First-principles data

DFT-r2SCAN predicts that an O atom (bonded to 2 In and 1 Ga at 1.86 to 2.11 Å) in amorphous In-Ga-O with In:Ga = 2:1 (defect-free, quenched sample 8) (remark: such values missed their lab check; a learned potential made the glass) has a ¹⁷O NMR quadrupolar coupling parameter C_Q of 3.57 MHz and an EFG tensor asymmetry of 0.33.
DFT-r2SCAN gives an O atom (bonded to 2 In and 1 Ga at 1.84 to 2.27 Å) in In-Ga-Zn oxide (amorphous, 1:4:1 metal atomic ratio) (defect-free, quenched sample 5) (remark: such values missed their lab check; a learned potential made the glass) a ¹⁷O NMR quadrupolar coupling parameter C_Q of 5.67 MHz and an EFG tensor asymmetry of 0.25.
DFT-r2SCAN gives an O atom (bonded to 1 Ga and 2 Zn; 2.77 Å from the defect) at an O vacancy (charge 0; the missing O was bonded to 1 In, 1 Ga and 1 Zn; nearest metals Ga at 1.7 Å, Zn at 1.7 Å, In at 2.9 Å, Ga at 3.1 Å and Ga at 3.2 Å) in In-Ga-Zn oxide (amorphous, 1:2:1 metal atomic ratio) (remark: such values missed their lab check; a learned potential made the glass; includes a lasting rearrangement of the glass) a ¹⁷O NMR quadrupolar coupling parameter C_Q of 4.56 MHz and an EFG tensor asymmetry of 0.52.
LAK on r²SCAN geometries gives an O atom (bonded to 2 In and 2 Zn; 2.96 Å from the defect) at interstitial H (charge -1; as a hydroxyl; nearest metals Zn at 2.3 Å, Zn at 2.6 Å, In at 2.7 Å, In at 2.7 Å and In at 3.0 Å) in amorphous In-Zn oxide (In:Zn = 5:1) (remark: such values missed their lab check; a learned potential made the glass; it may ionize in a larger cell; metals trap two of the electrons, and in HSE06 such forms are almost never as stable as charge +1; includes a lasting rearrangement of the glass) a ¹⁷O NMR quadrupolar coupling parameter C_Q of -1.24 MHz.
HSE06 on r²SCAN geometries gives an O atom (bonded to 4 Zn at 1.92 to 1.99 Å) in amorphous In-Zn-O with In:Zn = 1:2 (defect-free, quenched sample 5) (remark: such values missed their lab check; a learned potential made the glass) a ¹⁷O NMR quadrupolar coupling parameter C_Q of -2.44 MHz.
HSE06 on r²SCAN geometries predicts that an O atom (bonded to 3 Ga at 1.91 to 2.00 Å) in amorphous In-Ga-O with In:Ga = 1:2 (defect-free, quenched sample 3) (remark: such values missed their lab check; a learned potential made the glass) has a ¹⁷O NMR quadrupolar coupling parameter C_Q of 5.74 MHz.
DFT-r2SCAN gives an O atom (bonded to 4 Zn; 3.94 Å from the defect) at an O vacancy holding one H (charge +1; as H on metal; the missing O was bonded to 1 Ga and 3 Zn; nearest metals Ga at 1.8 Å, Zn at 2.3 Å, Zn at 2.4 Å, Zn at 2.5 Å and Zn at 3.6 Å) in amorphous Ga-Zn-O with Ga:Zn = 1:2 (remark: such values missed their lab check; a learned potential made the glass) a ¹⁷O NMR quadrupolar coupling parameter C_Q of -1.78 MHz and an EFG tensor asymmetry of 0.32.
HSE06 on r²SCAN geometries predicts that an O atom (bonded to 4 Zn at 1.92 to 2.11 Å) (the higher in coupling of 2 such) in amorphous In-Zn oxide (In:Zn = 1:5) (defect-free, quenched sample 6) (remark: such values missed their lab check; a learned potential made the glass; the sign means little, as η is near 1) has a ¹⁷O NMR quadrupolar coupling parameter C_Q of 2.42 MHz.